First-principles data

formula & space group & case & method & remark & result \\
\hline
HfAl5 & #65 & uniaxially strained by +1% along [001] & WC+SOC & - & near-Fermi-level density of states (DOS, window half-width ≈ 0.2 eV) 0.537 states/eV per atom \\
MoPtAl2 & #123 & - & optB88-vdW & - & E_form -0.57 eV atom⁻¹ \\
Li6SbO5I & F-43m & on the lattice of Li6PO5I & r²SCAN+D3(BJ)-ATM & - & frequency of the lowest Γ-point optical mode (negative values denote imaginary frequencies) 89.12 cm-1; average high-frequency dielectric constant 3.489; zero-frequency electronic refractive index (directional average) 1.868; optical birefringence (extraordinary minus ordinary) 0.000 \\
MgAl2O4 spinel & Fd-3m & -0.8% biaxial strain in the (111) plane & SCAN0 & - & theoretical min. direct gap 8.508 eV \\
ordered GaP0.8Sb0.2 & #119 & - & HSE06 & - & theoretical bandgap energy 1.47 eV \\
MgSrNF & #160 & - & EV93 & doubtful & hole effective mass (harmonic mean over directions) 1.081 m0 \\
ordered In0.25Al0.75P0.5As0.5 & #8 & - & HSE06 & - & theoretical bandgap energy 2.14 eV \\
Li2ScRhO4 & #10 & - & optB88-vdW & - & hole effective mass (harmonic mean over directions) 1.995 m0 \\